Simulation summary

Within PET-OMat-S (machine-learned potential), NbCo4Ga3 (I4/mmm) is found to have a stiffness matrix element C44 of 95.13 GPa, a ν_VRH of 0.308, a speed of sound (longitudinal, polycrystalline) of 5.449 km s⁻¹, a S-wave velocity of the polycrystalline material of 2.869 km s⁻¹ and a θD from elastic constants of 409.3 K.
Cd₃Mg₂S₃Te₂ (R3m, no. 160) was studied in PET-OMAD-S (machine-learned potential), where its stiffness matrix element C44 equals 12.46 GPa, its ν_VRH equals 0.357, its speed of sound (longitudinal, polycrystalline) equals 3.912 km s⁻¹, its S-wave velocity of the polycrystalline material equals 1.843 km s⁻¹ and its θD from elastic constants equals 204.4 K.
Within PET-OMat-S (machine-learned potential), Al₅InPSb₅ (P3m1, no. 156) (fixed InGa₅PSb₅ cell) is found to have a stiffness matrix element C44 of 23.42 GPa, a ν_VRH of 0.272, a speed of sound (longitudinal, polycrystalline) of 4.484 km s⁻¹, a S-wave velocity of the polycrystalline material of 2.509 km s⁻¹ and a θD from elastic constants of 269.0 K.
Within PBEsol, InMgTiCl₆ (indium magnesium titanium chloride) (P312, no. 149) is found to have a stiffness matrix element C44 of 9.12 GPa, a maximum site-projected spin moment of 0.766 μB, a ν_VRH of 0.316, a speed of sound (longitudinal, polycrystalline) of 3.436 km s⁻¹, a S-wave velocity of the polycrystalline material of 1.782 km s⁻¹ and a θD from elastic constants of 199.7 K.
intermetallic Pt₂Ni₃Pb₄ (P3m1, no. 156) was studied in MACE-MPA-0 (machine-learned potential), where its stiffness matrix element C44 equals 35.56 GPa, its ν_VRH equals 0.343, its speed of sound (longitudinal, polycrystalline) equals 3.251 km s⁻¹, its S-wave velocity of the polycrystalline material equals 1.588 km s⁻¹ and its θD from elastic constants equals 196.7 K.
ZrVCu₂Ge₄ (zirconium vanadium copper germanide) (P4mm, no. 99) was studied in PET-OMat-S (machine-learned potential), where its stiffness matrix element C44 equals 75.76 GPa, its ν_VRH equals 0.282, its speed of sound (longitudinal, polycrystalline) equals 5.192 km s⁻¹, its S-wave velocity of the polycrystalline material equals 2.860 km s⁻¹ and its θD from elastic constants equals 381.1 K.
In₂Hf₃N₄ (indium hafnium nitride) (P3̄m1, no. 164) was studied in PET-OMat-S (machine-learned potential), where its stiffness matrix element C44 equals 31.22 GPa, its ν_VRH equals 0.302, its speed of sound (longitudinal, polycrystalline) equals 4.456 km s⁻¹, its S-wave velocity of the polycrystalline material equals 2.372 km s⁻¹ and its θD from elastic constants equals 328.6 K.
BaYSi₄ (barium yttrium silicide) (P6/mmm, no. 191) was studied in PET-OMat-S (machine-learned potential), where its stiffness matrix element C44 equals 43.50 GPa and its ν_VRH equals 0.347.
Within MACE-MPA-0 (machine-learned potential), AsAu₂PSr₂ (P6̄m2, no. 187) is found to have a stiffness matrix element C44 of 27.59 GPa, a ν_VRH of 0.262, a speed of sound (longitudinal, polycrystalline) of 3.586 km s⁻¹, a S-wave velocity of the polycrystalline material of 2.036 km s⁻¹ and a θD from elastic constants of 232.5 K.
intermetallic LiMgPtBi (F4̄3m, no. 216) was studied in r2SCAN, where its stiffness matrix element C44 equals 33.41 GPa, its ν_VRH equals 0.385, its speed of sound (longitudinal, polycrystalline) equals 3.343 km s⁻¹, its S-wave velocity of the polycrystalline material equals 1.448 km s⁻¹ and its θD from elastic constants equals 184.7 K.
HfV₂WO₁₀ (hafnium vanadium tungsten oxide) (P4, no. 75) was studied in PET-MAD-S 1.6 (machine-learned potential), where its stiffness matrix element C44 equals 39.23 GPa, its ν_VRH equals 0.215, its speed of sound (longitudinal, polycrystalline) equals 5.114 km s⁻¹, its S-wave velocity of the polycrystalline material equals 3.080 km s⁻¹ and its θD from elastic constants equals 429.0 K.
intermetallic Zr₅Ni₂Ag (P4̄m2, no. 115) was studied in SevenNet-0 (machine-learned potential), where its stiffness matrix element C44 equals 7.99 GPa, its ν_VRH equals 0.403, its speed of sound (longitudinal, polycrystalline) equals 3.822 km s⁻¹, its S-wave velocity of the polycrystalline material equals 1.539 km s⁻¹ and its θD from elastic constants equals 195.2 K.
Within MACE-MPA-0 (machine-learned potential), Ni2PtCu4Al3 (P3m1) is found to have a stiffness matrix element C44 of 38.06 GPa, a ν_VRH of 0.373, a speed of sound (longitudinal, polycrystalline) of 4.641 km s⁻¹, a S-wave velocity of the polycrystalline material of 2.091 km s⁻¹ and a θD from elastic constants of 289.3 K.
Cd₃S₂Te₂Zn (P3m1, no. 156) was studied in Stillinger-Weber (force field), where its stiffness matrix element C44 equals 26.71 GPa, its ν_VRH equals 0.281, its speed of sound (longitudinal, polycrystalline) equals 4.092 km s⁻¹, its S-wave velocity of the polycrystalline material equals 2.258 km s⁻¹ and its θD from elastic constants equals 247.3 K.
Co₂GeNi₂Si (P4/mmm, no. 123) was studied in MACE-MPA-0 (machine-learned potential), where its stiffness matrix element C44 equals 48.45 GPa, its ν_VRH equals 0.368, its speed of sound (longitudinal, polycrystalline) equals 5.664 km s⁻¹, its S-wave velocity of the polycrystalline material equals 2.589 km s⁻¹ and its θD from elastic constants equals 369.9 K.
Be2Hg3SSe4 (R3m) was studied in MACE-MPA-0 (machine-learned potential), where its stiffness matrix element C44 equals 12.91 GPa, its ν_VRH equals 0.391, its speed of sound (longitudinal, polycrystalline) equals 3.183 km s⁻¹, its S-wave velocity of the polycrystalline material equals 1.349 km s⁻¹ and its θD from elastic constants equals 157.0 K.
BaO₆PbTe (P312, no. 149) was studied in MACE-MPA-0 (machine-learned potential), where its stiffness matrix element C44 equals 25.03 GPa, its ν_VRH equals 0.317, its speed of sound (longitudinal, polycrystalline) equals 4.373 km s⁻¹, its S-wave velocity of the polycrystalline material equals 2.263 km s⁻¹ and its θD from elastic constants equals 290.8 K.
CoPtNiSi₆ (cobalt platinum nickel silicide) (P3m1, no. 156) was studied in MACE-MPA-0 (machine-learned potential), where its stiffness matrix element C44 equals 35.73 GPa, its ν_VRH equals 0.390, its speed of sound (longitudinal, polycrystalline) equals 5.851 km s⁻¹, its S-wave velocity of the polycrystalline material equals 2.486 km s⁻¹ and its θD from elastic constants equals 345.2 K.
BiFe₂F₉ (bismuth iron fluoride) (P321, no. 150) was studied in PET-OMat-S (machine-learned potential) (remark: not the ground state; doubtful: it relaxed to a cell whose proportions differ from the given one's by over 8%), where its stiffness matrix element C44 equals 37.58 GPa, its ν_VRH equals 0.020, its speed of sound (longitudinal, polycrystalline) equals 3.087 km s⁻¹, its S-wave velocity of the polycrystalline material equals 2.160 km s⁻¹ and its θD from elastic constants equals 275.5 K.
intermetallic Ni₇Pd₉ (I4/mmm, no. 139) was studied in MACE-MPA-0 (machine-learned potential), where its stiffness matrix element C44 equals 103.9 GPa, its ν_VRH equals 0.330, its speed of sound (longitudinal, polycrystalline) equals 4.927 km s⁻¹, its S-wave velocity of the polycrystalline material equals 2.484 km s⁻¹ and its θD from elastic constants equals 347.8 K.
MgTa3Fe8 (R3m) was studied in EAM (force field), where its stiffness matrix element C44 equals 85.47 GPa, its ν_VRH equals 0.305, its speed of sound (longitudinal, polycrystalline) equals 5.539 km s⁻¹, its S-wave velocity of the polycrystalline material equals 2.932 km s⁻¹ and its θD from elastic constants equals 410.3 K.
Ti2Cr2AlC3 (P63/mmc) was studied in MACE-MPA-0 (machine-learned potential), where its stiffness matrix element C44 equals 161.5 GPa, its ν_VRH equals 0.221, its speed of sound (longitudinal, polycrystalline) equals 9.015 km s⁻¹, its S-wave velocity of the polycrystalline material equals 5.394 km s⁻¹ and its θD from elastic constants equals 809.4 K.
intermetallic Ta₅VAu₂ (P4̄m2, no. 115) was studied in MACE-MPA-0 (machine-learned potential), where its stiffness matrix element C44 equals 60.90 GPa, its ν_VRH equals 0.341, its speed of sound (longitudinal, polycrystalline) equals 4.203 km s⁻¹, its S-wave velocity of the polycrystalline material equals 2.067 km s⁻¹ and its θD from elastic constants equals 269.1 K.
Within PET-OMat-S (machine-learned potential), HfTiRuCo (P4mm) is found to have a stiffness matrix element C44 of 65.92 GPa, a ν_VRH of 0.314, a speed of sound (longitudinal, polycrystalline) of 4.979 km s⁻¹, a S-wave velocity of the polycrystalline material of 2.592 km s⁻¹ and a θD from elastic constants of 348.3 K.
intermetallic Au₃InSn₃ (R3̄, no. 148) was studied in PET-OMat-S (machine-learned potential), where its stiffness matrix element C44 equals 2.54 GPa, its ν_VRH equals 0.455, its speed of sound (longitudinal, polycrystalline) equals 2.384 km s⁻¹, its S-wave velocity of the polycrystalline material equals 0.687 km s⁻¹ and its θD from elastic constants equals 78.82 K.
Within r2SCAN, NiMgAs (nickel magnesium arsenide) (F4̄3m, no. 216) (fixed NiZnAs cell) is found to have a stiffness matrix element C44 of 53.70 GPa, a maximum site-projected spin moment of 0.000 μB, a ν_VRH of 0.330, a speed of sound (longitudinal, polycrystalline) of 5.905 km s⁻¹, a S-wave velocity of the polycrystalline material of 2.973 km s⁻¹ and a θD from elastic constants of 404.3 K.
Within SevenNet-l3i5 (machine-learned potential), intermetallic La₃Mg₄Y (P4/mmm, no. 123) (fixed Sr₃Mg₄Y cell) is found to have a stiffness matrix element C44 of 13.66 GPa and a ν_VRH of 0.365.
Within MACE-MPA-0 (machine-learned potential), NaRbLa₂O₄ (sodium rubidium lanthanum oxide) (P6̄m2, no. 187) (remark: doubtful: the cell is unstable against strain in DFT) is found to have a stiffness matrix element C44 of 2.05 GPa and a ν_VRH of 0.381.
Mg2AuCu3 (R-3m) was studied in EAM (force field) (remark: doubtful: it relaxed to a cell whose proportions differ from the given one's by over 8%), where its stiffness matrix element C44 equals 33.15 GPa, its ν_VRH equals 0.356, its speed of sound (longitudinal, polycrystalline) equals 4.403 km s⁻¹, its S-wave velocity of the polycrystalline material equals 2.082 km s⁻¹ and its θD from elastic constants equals 276.2 K.
Within SevenNet-l3i5 (machine-learned potential), LaLuCu2O4 (P-3m1) is found to have a stiffness matrix element C44 of 11.17 GPa, a ν_VRH of 0.385, a speed of sound (longitudinal, polycrystalline) of 4.717 km s⁻¹, a S-wave velocity of the polycrystalline material of 2.040 km s⁻¹ and a θD from elastic constants of 269.4 K.
Within SevenNet-l3i5 (machine-learned potential), BrFRb (I4/mmm, no. 139) is found to have a stiffness matrix element C44 of 4.31 GPa, a ν_VRH of 0.325, a speed of sound (longitudinal, polycrystalline) of 2.794 km s⁻¹, a S-wave velocity of the polycrystalline material of 1.424 km s⁻¹ and a θD from elastic constants of 155.4 K.
ordered HfGa₀.₅Al₁.₅ (R3̄m, no. 166) was studied in PBEsol, where its stiffness matrix element C44 equals 98.75 GPa, its ν_VRH equals 0.194, its speed of sound (longitudinal, polycrystalline) equals 5.490 km s⁻¹, its S-wave velocity of the polycrystalline material equals 3.383 km s⁻¹ and its θD from elastic constants equals 434.7 K.